Computed values

r²SCAN predicts that Au on Si's site near the interface of pseudomorphic Si0.75Ge0.25 on Si(001) (2.1 Å deep in Si0.75Ge0.25, measured from interface 1, 4-fold coordinated by Si) (remark: one site in one model; shallow levels aren't counted) has a charge state with minimum formation energy at the Si0.75Ge0.25 VBM of 0.00 e and a stable charge state for the Fermi level at the Si0.75Ge0.25 conduction band minimum of -1 e.